Simulation summary

| Formula | Space group | System | Method | Remark | Isotropic ¹⁷⁷Hf hyperfine coupling a [MHz] | Axial ¹⁷⁷Hf hyperfine coupling b (A∥ = a + 2b) [MHz] |
|---|---|---|---|---|---|---|
| monoclinic HfO₂ | #14 | Tiᵢ center, charge +3, spin 1/2, about C1 symmetry, nucleus: Hf with 7 O at 2.00 to 2.29 Å, 3.17 Å from the atom with the most spin | PBEsol on HSE06 geometries | hardly checked against measurements for such a metal; the isotropic part lacks core polarization | 13.0 | 0.53 |